DFT results

DFT-r2SCAN run on Nb3O4N2 [No. 86], (100)-oriented surface finished: surface energy = 0.7 J/m²
DFT-r2SCAN run on BiAs3O6 [P4332] finished: formation energy = -1.3 eV per atom
DFT-HSE06 run on NaAlI4 [Pnma] finished: calculated least direct gap = 4.51 eV
DFT-r2SCAN run on RbCa2Mo2ReO12 [C2/c] finished: bulk modulus = 53 GPa
the study of doping limits (r²SCAN, against HSE06's band edges) run on LiAgZn4Al2O8 [No. 4] finished: p-type doping limit above the valence-band top = 1.04 eV, n-type doping limit below the conduction-band bottom = 1.02 eV, lower doping limit = 1.02 eV
DFT-r2SCAN run on Ba16GdSc14AlO40 [No. 6] finished: bulk modulus = 108 GPa
DFT-r2SCAN run on Fe6Ge2N [No. 139] finished: largest atomic moment = 2.57 μB, magnetisation = 0.00 T, size of the spin polarisation at Fermi level = 0.00 %, lead of parallel spins over the best other order = -67 meV per magnetic atom
DFT-r2SCAN run on Rh8Zn6Te [P4/mmm] finished: net magnetic moment = 0.0 μB per atom
DFT-r2SCAN run on Eu4ZrN4 [C2/c], (10-1) surface finished: surface energy = 0.7 J/m²
DFT-HSE06 run on HfZr2Al12C12 [No. 162] finished: calculated band gap with spin-orbit coupling = 0.33 eV
DFT (LDA) run on TaPd3 [No. 194], (0001)-oriented surface finished: surface energy = 2.1 J/m²
RPBE run on Zn17Ti15N32 [No. 1], (100)-oriented surface, slab: large finished: adsorption energy of H by RPBE = -2.20 eV, adsorption energy of Cl by RPBE = -0.99 eV, adsorption energy of H less that of Cl by RPBE = -1.21 eV
r²SCAN+rVV10 run on Mg2InO2(BO3) [No. 55] finished: volume = 10 Å³ per atom
DFT-r2SCAN run on Sc2Zr5GeS14 [No. 2], (001)-oriented surface (remark: may be polar) finished: surface energy = 0.2 J/m²
r²SCAN+U run on Ca16YCu31O64 [No. 1] finished: formation energy = -1.5 eV per atom
DFT-r2SCAN run on Na3Ga2(PO4)2F3 [No. 63] finished: volume = 12 Å³ per atom